{"formula": "HfO2/SiO2 on Si0.5Ge0.5(001) pseudomorphically strained to Si", "case": "Si atom (bonded to 3 O at 1.62 to 1.67 Å and 1 Si at 2.50 Å; 1.4 Å from the defect's centre; 2.4 Å into the amorphous SiO2 from the Si0.5Ge0.5/SiO2 interface at the channel's upper face) at an O vacancy (charge 0; 2.3 Å into the amorphous SiO2 from the Si0.5Ge0.5/SiO2 interface at the channel's upper face) in a stack", "xc": "r²SCAN ΔSCF on HSE06 geometries", "remark": "atoms' shifts narrowly missed their lab check; one small model of the interface; the alloy is an ordered stand-in; the frozen core made Si's shifts 12% too large in test molecules", "core-level Si 2p binding-energy shift (relative to the same atom without the defect) [eV]": -0.77}
{"formula": "amorphous SiO2 containing one OH for every six silicon atoms (simulated as Si36O75H6)", "case": "reaction Si-O + CH3OH → Si-OCH3 + H-O of one molecule with one Si-O bond, for cleavage of one 1.63 Å bond selected for a low transition-state energy, where the attacked Si has 4 O neighbors and the departing O has 2 Si neighbors, with an Si–O–Si angle of 138°", "xc": "rev-vdW-DF2 on r²SCAN+rVV10 geometries", "remark": "not checked against measurements; the glass is a bond-switching model", "energy of the molecule beside the bond before it reacts (relative to the free gas and the empty glass) [eV]": -0.51}
{"formula": "HfO4Zr", "sg": "Pc", "case": "Y on the Zr site, total spin moment of 1 μB in the 0 charge state and 0 μB in the -1 charge state", "xc": "HSE06", "remark": "the same atoms are lower as another defect; the host also self-traps holes; from an extrapolated curve; such barriers missed their lab check, and real ones can be far lower", "classical capture barrier from the configuration-coordinate curves (hole capture at charge -1) [eV]": 0.04, "Marcus capture barrier (hole capture at charge -1) [eV]": 0.06}
{"formula": "amorphous In-Ga oxide (In:Ga = 1:5)", "case": "In atom (bonded to 5 O; 3.53 Å from the defect) at an O vacancy holding two H (charge +2; as one H on metal and a hydroxyl; the missing O was bonded to 3 Ga; nearest metals Ga at 1.8 Å, Ga at 2.1 Å, Ga at 2.1 Å, Ga at 3.1 Å and Ga at 3.6 Å)", "xc": "r²SCAN", "remark": "such values missed their lab check, which had only other elements; a learned potential made the glass; the sign means little, as η is near 1", "quadrupole coupling C_Q of ¹¹⁵In [MHz]": 274, "field-gradient asymmetry η": 0.93}
{"formula": "amorphous SiO2 on amorphous InGaZnO4 (model 2)", "case": "O atom (bonded to 2 Ga at 1.88 to 1.94 Å and 1 Zn at 1.93 Å; 2.9 Å from the defect's centre; 3.5 Å into the amorphous InGaZnO4 from the interface) at an O vacancy with added 2 Cl (charge 0; 1.9 Å into the amorphous InGaZnO4 from the interface) in a stack", "xc": "HSE06", "remark": "one small model of the interface; includes a wider rearrangement of the stack", "intrinsic-atomic-orbital (IAO) charge of O (ground state) [e]": -0.94}
{"formula": "otherwise H-covered Si(001)-2×1", "case": "band of the Si-Ge stretch of GeH3 bonded to Si (mixed with the motion of the slab's own bonds; one mode per cell) at the reacting site after the step Ge2H6(g) → GeH3* + GeH3* (at the two atoms of one dimer (bare Si and bare Ge)), 2.4 nm² cell", "xc": "rev-vdW-DF2", "remark": "not checked against measurements; the product may have lower forms; less sure, as it couples to atoms that were held", "infrared intensity (per cell, field normal to the surface) [km/mol]": 0.0}
{"formula": "the aqueous cleavage of the In-N bond of In(OH)2(H2O)-NH2 (a cluster model of InN) by HCl", "case": "3 further explicit waters, etchant at 1 mol/L, its parts already together, a path on which the metal first binds the new group", "xc": "LC-ωPBE-D3(BJ)/SMD//B3LYP-D4", "remark": "this method missed its lab check; the metal has fewer neighbors than in many solids, so may react far more easily than its film; the metal may hold too few waters; ωB97M-V's barriers on metals are below measured ones", "Gibbs energy barrier at 25 °C (largest rise from the reactants or any minimum reached first) [kJ/mol]": 50.9, "log10 of the Eyring rate per bond in s⁻¹ (25 °C, 1 mol/L of preassociated etchant)": 3.9}
{"formula": "uncharged aqueous species [Hg(C2H3O2)2(H2O)2]", "case": "distorted seesaw, singlet, ligand bound by 2 carboxyl O; ligand, in any protonation state: acetate", "xc": "B3LYP-D4/C-PCM with no outer waters", "O-H bond length of the most positive H [Å]": 0.971, "zero-point energy [kJ/mol]": 386.8, "coordination number of Hg": 4}
{"formula": "bixbyite In2O3", "case": "P interstitial defect, charge state +5", "xc": "r²SCAN", "remark": "rough, as an atom is too loosely held to be harmonic", "stretching force constant between P and O (the nearest O) [eV/Å²]": 33.1, "stretching force constant between P and O (the 2nd nearest O) [eV/Å²]": 30.1, "stretching force constant between P and O (the 3rd to 4th nearest O) [eV/Å²]": 28.0}
{"formula": "the gas-phase reaction NbCl5(NMe3) → NbCl5 + NMe3", "xc": "ωB97M-V//PBE0-D3(BJ)", "remark": "not checked against measurements", "Gibbs energy of reaction at 298 K and 1 bar [kJ/mol]": 47, "Gibbs energy of reaction at 500 K and 1 bar [kJ/mol]": 14, "Gibbs energy of reaction at 700 K and 1 bar [kJ/mol]": -17}
{"formula": "surface reaction SiCH3* → CH3* + Si* over η2-CuAl(001) (Al/Cu termination, b < c < a setting)", "xc": "harmonic transition-state theory on rev-vdW-DF2", "remark": "this method missed its lab check on barriers", "log10 of the forward rate constant in s⁻¹ (200 °C)": 4.0, "log10 of the forward rate constant in s⁻¹ (300 °C)": 5.5, "log10 of the forward rate constant in s⁻¹ (400 °C)": 6.5, "log10 of the backward rate constant in s⁻¹ (300 °C, per site at unit coverages)": 3.7}
{"formula": "monoclinic HfO2", "sg": "P21/c", "case": "C on O's site next to Ta on Hf's site, in its lowest form at each charge", "xc": "HSE06", "remark": "the supercell may bias an open shell's anisotropy; its two charges lie on unlike sites or axes; not checked against measurements", "transition level above the valence band top at a hydrostatic volume change of -1.5% (+2/-1) [eV]": 2.672, "transition level above the valence band top at a hydrostatic volume change of +1.5% (+2/-1) [eV]": 2.655, "transition level above the valence band top at -2% biaxial strain in the (001) plane (+2/-1) [eV]": 2.725, "transition level above the valence band top at +2% biaxial strain in the (001) plane (+2/-1) [eV]": 2.653, "transition level above the valence band top at -1% strain under uniaxial stress along [100] (+2/-1) [eV]": 2.686, "transition level above the valence band top at +1% strain under uniaxial stress along [100] (+2/-1) [eV]": 2.628}
{"formula": "reaction SiI3N(C(CH3)(NCH(CH3)2))(CH(CH3)2)* → iPr-amd* + SiI3* on Ni/Si-terminated NiSi(010) (axes b < a < c)", "case": "iPr-amd: N,N'-diisopropylacetamidinate", "xc": "harmonic transition-state theory on r²SCAN+rVV10//rev-vdW-DF2", "remark": "the same calculation in rev-vdW-DF2 missed its lab check on barriers; an adsorbate has partly split; the surface itself rearranges; a lower path, on which other bonds change too, may exist; only an estimate, as no saddle converged; further bonds break past the saddle", "log10 of the backward rate constant in s⁻¹ (300 °C, per site at unit coverages)": -19.1}
{"formula": "atomic N adsorbed on Ru(0001) precovered with 2.0 CH2CHCHCH2 per nm²", "case": "1.02 nm² cell", "xc": "optB88-vdW//rev-vdW-DF2", "remark": "the same calculation in rev-vdW-DF2 missed its lab check on clean surfaces", "formation energy (against NH3(g) and H2(g)) [eV]": -0.38, "change in adsorption energy from the clean surface (positive if weaker) [eV]": 0.00}
{"formula": "amorphous In-Zn oxide (In:Zn = 5:1)", "case": "O atom (bonded to 4 In; 3.31 Å from the defect) at interstitial H (charge -1; as H on metal; nearest metals Zn at 1.8 Å, In at 2.0 Å, In at 3.3 Å, In at 3.3 Å and In at 3.4 Å)", "xc": "r²SCAN", "remark": "such values missed their lab check; a learned potential made the glass; usually not the lowest form at this charge", "quadrupole coupling C_Q of ¹⁷O [MHz]": -1.97, "field-gradient asymmetry η": 0.56}
{"formula": "diamond-cubic Si (Fd-3m) with 3.12% of its atoms replaced by Mn (1.5×10²¹ cm⁻³)", "case": "neutral dopants arranged periodically, fixed undoped r2SCAN cell, without spin-orbit interaction", "xc": "HSE06 on r²SCAN geometries", "remark": "not checked against measurements; its carriers are neither clearly free nor bound", "shift of the conduction band edge on doping (aligned at the host's cores) [eV]": 0.112, "spectral weight kept by the conduction band edge [%]": 87, "share of the conduction band edge on Mn [%]": 11}
{"formula": "V_O defect in the interface region of Al2SiO5 on GaN(0001)", "case": "4.8 Å into amorphous Al2SiO5 from interface 2 (N face, (000-1), of GaN), site bonded to 3 Al", "xc": "HSE06", "remark": "one site in one model; shallow levels aren't counted; includes a wider rearrangement of the stack; a lower structure may be missing", "stable charge across the gap of GaN [e]": 2}
{"formula": "AlAs8Ga7", "sg": "F-43m", "case": "Ni on the Al site, ordered alloy", "xc": "DD-RSH-CAM", "remark": "this charge state isn't settled", "distance from the Ni atom to its nearest neighbour, As (charge -1) [Å]": 2.45, "displacement of the Ni atom from the lattice site (charge -1) [Å]": 0.08}
{"formula": "single S_Si substitutional defect in the first atomic layer of C54-TiSi2(131) with mixed Si/Ti termination", "case": "a < b < c setting", "xc": "RPBE on rescaled rev-vdW-DF2 geometries", "remark": "the same calculation in rev-vdW-DF2 missed its lab check on pure metals", "substitution energy (S taken from gaseous H2S minus H2, Si returned to solid Si) [eV]": -1.03, "segregation energy (from the like site 4.6 Å deep, negative if this site is favored) [eV]": -1.33}
{"formula": "AlGaSb2", "sg": "P-4m2", "case": "Bi on the Ga site, ordered alloy", "xc": "HSE06", "lowest stable charge [e]": 0.00}
{"formula": "Cl on O's site in amorphous In-Ga oxide (In:Ga = 2:1)", "case": "at an O site originally bonded to Ga at 1.86 Å, Ga at 1.94 Å, In at 2.26 Å", "xc": "DD-PBE0", "remark": "a learned potential made the glass; not checked against measurements; one site in one model; includes a lasting rearrangement of the glass", "Fermi level, counted upwards from the conduction band minimum, at which the ion takes two electrons and parts into a neutral O vacancy and a distant ion (charge +1) [eV]": 0.88}
{"formula": "N on O's site near the interface of SiO2 on the polar faces of GaN", "case": "1.2 Å into the amorphous SiO2 from interface 2, the N face, (000-1), of GaN against SiO2, at a site bonded to 2 Si", "xc": "r²SCAN", "remark": "one site in one model; a metastable level in HSE06; includes a wider rearrangement of the stack; not converged with the cell's size; the same calculation in HSE06 missed its lab check", "transition level above valence band of GaN (+1/0) [eV]": 1.77}
{"formula": "ZnO", "sg": "P63mc", "case": "wurtzite structure, under a constant hydrostatic pressure of 8 GPa, in shear on (0001) along [1-100], other stresses relaxed, stress and strain counted from the hydrostatic state", "xc": "r²SCAN", "true shear stress (at 21% shear strain) [GPa]": 5.29, "true shear stress (at 24.5% shear strain) [GPa]": 5.75, "true shear stress (at 28% shear strain) [GPa]": 6.06, "true shear stress (at 31.5% shear strain) [GPa]": 6.09, "true shear stress (at 33.2% shear strain) [GPa]": 6.00, "true shear stress (at 35% shear strain) [GPa]": 5.80}
{"formula": "a-Ga-Zn-O (cation ratio Ga:Zn = 1:5)", "case": "Ga atom (bonded to 4 O; 2.58 Å from the defect) at interstitial H (charge +1; as a hydroxyl; nearest metals Zn at 2.3 Å, Zn at 2.4 Å, Zn at 2.4 Å, Ga at 2.6 Å and Zn at 3.1 Å)", "xc": "r²SCAN", "remark": "such values missed their lab check; a learned potential made the glass; includes a lasting rearrangement of the glass", "quadrupole coupling C_Q of ⁷¹Ga [MHz]": 13.3, "field-gradient asymmetry η": 0.79}
{"formula": "adsorbate-free GaAs(110)", "case": "reaction H2Se(g) → SeH* + H* (dissociative adsorption; SeH goes to the Ga atom and H to the As atom) at two bonded surface atoms (bare Ga and bare As), 1.35 nm² supercell", "xc": "transition-state theory on ωB97M-V//r²SCAN+rVV10", "remark": "r2SCAN+rVV10 missed its lab check on barriers", "log10 of the rate of crossing the barrier in s⁻¹ (from the gas at 1 Torr, per free site, 400 °C)": 0.5, "log10 of the rate of crossing the barrier in s⁻¹ (from the gas at 1 Torr, per free site, 550 °C)": 0.8, "log10 of the rate of crossing the barrier in s⁻¹ (from the gas at 1 Torr, per free site, 700 °C)": 1.1, "log10 of the rate constant of crossing the barrier in s⁻¹ (from the adsorbed state, 400 °C)": 6.2, "log10 of the rate constant of crossing the barrier in s⁻¹ (from the adsorbed state, 550 °C)": 7.5, "log10 of the rate constant of crossing the barrier in s⁻¹ (from the adsorbed state, 700 °C)": 8.4}
{"formula": "V_Al near the SiO2/Al0.25Ga0.75N interface on the polar faces of Al0.25Ga0.75N", "case": "in Al0.25Ga0.75N, 3.9 Å from interface 2 (Al0.25Ga0.75N (000-1), N face, against SiO2), 4 N neighbours", "xc": "HSE06", "remark": "one site in one model; a metastable level; not converged with the cell's size; this method missed its lab check", "transition level above valence band of Al0.25Ga0.75N (-1/-2) [eV]": 1.64, "transition level below conduction band of Al0.25Ga0.75N (-1/-2) [eV]": 2.08, "transition level above valence band of amorphous SiO2 (-1/-2) [eV]": 2.57, "transition level below conduction band of amorphous SiO2 (-1/-2) [eV]": 4.90}
{"formula": "a-In-Ga-Zn-O (In:Ga:Zn = 5:1:3) containing an H_i defect", "case": "number of atoms: 168, sample index: 5, Fermi level: CBM, reference: ½H2", "xc": "r²SCAN", "remark": "a learned potential made the glass; the activation energy is too high, to judge by measurements", "lowest formation energy plus long-range migration barrier (charge +1) [eV]": -0.21}
{"formula": "2×1-reconstructed Si0.5Ge0.5(100) with one H on each dimer atom, modified by H-to-Cl replacement at 0.8 per nm²", "case": "recoil ejection of SiCl from the surface, whole SiCl group kicked along the outward surface normal, 3 Si–Ge bonds to the surface, group's Si atom 1.94 Å below the topmost atom, 1.22 nm² cell, 0 K", "xc": "HSE06 on r²SCAN geometries", "remark": "not checked against measurements", "frozen-atom removal energy (to take neutral SiCl far away with every atom frozen) [eV]": 5.92}
{"formula": "monoclinic As2Se3", "case": "Ar interstitial defect", "xc": "DD-RSH-CAM", "remark": "the carriers may be the host's own; a lower state may be missing; this method missed its lab check", "transition level above valence band (0/-2) [eV]": 1.78, "transition level below conduction band (0/-2) [eV]": 0.38}
{"formula": "InP(110) slab, initially bare, with O surface coverage of 8.2 atoms per square nanometre", "case": "reaction H2O(g) → O(surface) + H2(g), 1.47 nm² supercell", "xc": "RPBE//r²SCAN+rVV10", "remark": "r2SCAN+rVV10 missed its lab check on metals; a rebuilt layer, which a real surface needn't reach", "mean reaction energy (from zero up to this coverage) [eV]": -0.29}
{"formula": "the gas-phase dissociation Mo(CO)5(SMe2) → Mo(CO)5 + Me2S", "xc": "B2GP-PLYP-D3(BJ)//ωB97X-D3(BJ)", "remark": "not checked against measurements", "bond dissociation energy at 0 K [eV]": 1.59}
{"formula": "hydroxylated anatase TiO2(001), OH_t density = 4.7 nm⁻² (t = terminal)", "case": "reaction O-H* + TiF4 → O-TiF3* + HF (first ligand exchange), 1.28 nm² supercell", "xc": "r²SCAN+rVV10", "remark": "the saddle covers only part of the step", "H-F distance at the transition state (a bond that the reaction forms) [Å]": 1.67, "Ti-O distance at the transition state (a bond that the reaction forms) [Å]": 1.98, "O-H distance at the transition state (a bond that the reaction breaks) [Å]": 0.99, "Ti-F distance at the transition state (a bond that the reaction breaks) [Å]": 1.88, "lower bound on the transition state's imaginary frequency [cm-1]": 421}